r2SCAN+rVV10 predicts that an O dangling bond (backed by one Si) near the interface of SiO2 on the polar faces of 4H-SiC (3.3 Å into the amorphous SiO2 from interface 1, the Si face, (0001), of 4H-SiC against SiO2, total charge 0, reaction: O-H + H′2 → O-H′ + HH′) (remark: one path at one site in one model; the same calculation in HSE06 missed its lab check) has an ETS − EIS of 3.08 eV, a reverse barrier of 3.12 eV and a reaction energy, ΔE of -0.05 eV.
LC-ωPBE predicts that a Si₂Ge≡Ge• centre near the SiO2/relaxed Si0.75Ge0.25(001) interface (1.4 Å into the Si0.75Ge0.25 from interface 1, total charge 0, reaction: Ge• + H2 → Ge-H + H) (remark: one path at one site in one model; the released atom ends up bonded, not free; an end point may not be fully relaxed; the reactants have a lower arrangement; the same calculation in HSE06 missed its lab check) has an ETS − EIS of 1.24 eV and a reaction energy, ΔE of 0.35 eV.